GGA-PBEsol predicts that the band of the O-H stretch of hydrogen-bonded OH bonded to Si (the higher in wavenumber of 2 such; one mode per cell) at the reacting site after the step O-H* + Mo(NMe2)4 → O-Mo(NMe2)3* + HNMe2 on α-cristobalite SiO2(101) with 4.9 single silanols per nm² (1.6 nm² cell) (remark: not checked against measurements; the product may have lower forms; rough, from few k-points) has an infrared intensity (per cell, summed over both in-plane directions) of 980 km/mol.